We ran r2SCAN+rVV10 on GaSiPS in P3m1 (at 300 K) and found that its median mean free path of heat-carrying phonons is 150 nm, its median group speed of heat-conducting phonon modes is 3.2 km s⁻¹ and its median phonon lifetime (heat-carrying modes) is 52 ps.

When half-Heusler PtTmSb is calculated with DFT (r2SCAN), the average on-site force constant of Tm is 157 N/m, the average on-site force constant of Pt is 119 N/m and the average on-site force constant of Sb is 142 N/m.

We ran r2SCAN+rVV10 and r2SCAN on orthorhombic TaK₇As₄ in Pmn2₁ (remark: signs depend on the cell's orientation) and found that its piezoelectric strain coefficient d15 is -5.0 pC/N, its piezoelectric strain coefficient d24 is 6.6 pC/N, its piezoelectric strain coefficient d31 is -1.0 pC/N, its piezoelectric strain coefficient d32 is 7.7 pC/N and its piezoelectric strain coefficient d33 is -12.7 pC/N.

We ran r2SCAN+U and HSE06 on orthorhombic ZrFeF₆ in Immm (remark: has imaginary modes) and found that its static k value is 5.9.